Computed values

Formula; Space group; System; Functional; Remark; Result
amorphous TiO2; -; C on O's site, mean over sites; HSE06; "this method failed its lab check; a learned potential made the glass"; "transition level above valence band (+2/+1) 3.53 eV; transition level below conduction band (+2/+1) 0.71 eV"
wurtzite ZnO; -; B substituting for Zn; HSE06; further charges may be stable; transition level above valence band (+1/0) 2.49 eV
zinc blende GaN; -; Ga(N); r²SCAN with HSE06 band edges; further charges may be stable; "transition level above valence band (+4/+2) 0.85 eV; transition level below conduction band (+4/+2) 2.15 eV; transition level below conduction band (+1/0) 1.03 eV"
TiSnO3; P21/m; Nb on Ti's site; r²SCAN+rVV10 with HSE06 band edges; -; "transition level above valence band (+1/0) 2.36 eV; transition level below conduction band (+1/0) 0.73 eV"